Calculations on LiCaAlP₂ (space group #47) (under biaxial strain of -2.25% in the (001) plane, other dimensions fixed) with PBE yield an electronic DOS in a window of about ±0.2 eV centered on the Fermi energy of 0.497 states/eV per atom and a half-trace of the in-plane stress tensor (compression negative) of -2.286 GPa. With PET-MAD-S 1.6 (machine-learned potential), we obtain for Cs₄SnPI₃ (space group #187) a heat of formation of -1.20 eV atom⁻¹. Calculations on LiAg₂SbI₆ (space group #83) with PBE yield a wavenumber of the lowest-lying optical phonon at the Brillouin zone centre (negative if imaginary) of -58.48 cm-1. With PBE, we obtain for ZrRh (space group Pm-3m) an electronic DOS in a window of about ±0.2 eV centered on the Fermi energy of 0.968 states/eV per atom and an average band velocity magnitude at EF of 5.405 10⁵ m/s. With LAK, we obtain for IrPtGeSi (space group #6) (under biaxial strain of +3% in the (001) plane) an electronic DOS in a window of about ±0.2 eV centered on the Fermi energy of 0.163 states/eV per atom. With PBE+D3(BJ), we obtain for WZrS4 (space group P-3m1) a cell volume per atom of 19.4 A^3/atom. With vdW-DF, we obtain for Zn₂HgS₂Se (space group #156) a wavenumber of the lowest-lying optical phonon at the Brillouin zone centre (negative if imaginary) of 29.74 cm-1. With r2SCAN, we obtain for MgCd2HgS4 (space group P1) a computed band gap of 1.57 eV.